According to r2SCAN ΔSCF on r2SCAN+rVV10 geometries, a C atom (in C2CoO2; bonded to O and Co; one of 2 alike) of the adsorbed product of the step O-H* + CoCp(CO)2 → O-Co(CO)2* + CpH on hydroxylated α-Al2O3(0001) surface with 15.3 bridging OH groups per nm² (coverage 0.73 per nm²) (remark: not checked against measurements; the product may have lower forms) has an initial-state part of the C 1s shift (relative to C bonded to O and Co in gaseous CoCp(CO)2) of -0.71 eV.

According to PBEsol ΔSCF on HSE06 geometries, a Si atom (bonded to 1 O at 1.70 Å and 2 Si at 2.42 to 2.43 Å; 0.0 Å from the defect's centre; 0.1 Å into the Si from the Si/SiO2 interface at the channel's lower face) at a Si dangling bond (backed by two Si and one O) (charge -1; 0.1 Å into the Si from the Si/SiO2 interface at the channel's lower face) in a stack of ZrO2/SiO2 bilayer on (001) silicon (remark: atoms' shifts narrowly missed their lab check; one small model of the interface; the frozen core made Si's shifts 12% too large in test molecules) has a Si 2p binding energy shift with respect to the same atom without the defect of -1.37 eV, an initial-state part of the defect-induced Si 2p BE shift (same atom, with vs. without the defect) of -1.03 eV and a Si 2p ΔBE, final-state part (with defect minus without, same atom) of -0.34 eV.

At the r2SCAN level, an In atom (neighbours O at 2.08, 2.11, 2.17, 2.25 and 2.35 Å; H at 1.81 Å; nearest metal Zn at 3.03 Å; 1.81 Å from the defect) at interstitial H (charge -1; as H on metal; nearest metals In at 1.8 Å, In at 1.8 Å, In at 3.2 Å, In at 3.5 Å and In at 3.6 Å) in amorphous In-Zn oxide (In:Zn = 2:1) (remark: not checked against measurements; a learned potential made the glass; usually not the lowest form at this charge; includes a lasting rearrangement of the glass; without the cell's charged background, about 0.2 eV higher per unit of positive charge; with the core hole its sign may differ) shows an In 1s binding energy shift without final-state effects, relative to the In average in the defect-free film of -0.15 eV and an initial-state In 1s core-level binding energy shift relative to the same atom in the defect-free structure of 0.16 eV.

At the r2SCAN-D4//ωB97X-D3(BJ) level, the gas-phase ion-pair formation e⁻ + BBr3(NHMe2) → BBr2(NHMe2)⁺ + Br⁻ + e⁻ (remark: not checked against measurements) shows a 0 K thermochemical threshold energy of 6.10 eV.